Calculated properties

compound  system  functional  remark  isotropic ²⁹Si hyperfine coupling a [MHz]  axial ²⁹Si hyperfine coupling b (A∥ = a + 2b) [MHz]
diamond cubic Si  Ta_i center, charge 0, spin 1/2, about C3v symmetry, nucleus: Si with 4 Si at 2.35 to 2.36 Å, 6.09 Å from the atom with the most spin, mean of 6 alike  r2SCAN on HSE06 geometries  sensitive to the k-mesh; the isotropic part lacks core polarization  -8.16  -0.59